Crystal; Space group; Case; Theory; Remark; Result
DyBS3; P63/m; -; DFT (r2SCAN); 4f moments left out; magnetic moment 0.0 μB/atom
orthorhombic Ba4SbI5; Cmmm; -; DD-r²SCANH with spin-orbit coupling; -; excess of the least direct gap over the band gap by DD-r2SCANH 0.00 eV
monoclinic Mg2AlO2(BO3); P2/m; -; hybrid DFT (HSE06); -; calculated least direct gap 7.21 eV
cubic cesium scandium indium bromide Cs2ScInBr6; Fm-3m; -; DFT (r2SCAN); -; "density 3.91 g/cm³; energy above competing phases 26 meV/atom; cohesive energy 3.37 eV/atom"
Li4SmHgTl4; P4/m; -; DFT (r2SCAN); 4f moments left out; magnetic moment 0.0 μB/atom
RbLi2P; Pmmn; -; LAK; -; volume 23 Å³/atom
orthorhombic TaSbO4; Pnna; -; DFT (r2SCAN); -; formation energy -2.4 eV/atom
monoclinic Sr2Mn2CP2; C2/m; -; DFT (r2SCAN); -; magnetic moment 0.0 μB/atom
tetragonal cesium palladium iodide Cs2PdI4; I4/mmm; -; hybrid DFT (HSE06); -; calculated least direct gap 2.33 eV
monoclinic CoBC4N4; C2/c; -; DD-r²SCANH; -; calculated band gap 0.9 eV
Cs2MnVI6; Fm-3m; -; r²SCAN+U; -; volume 40 Å³/atom
MnFe2SiN4; P2221; element: Fe; r²SCAN, contact part; -; contact hyperfine field at Fe 16.2 T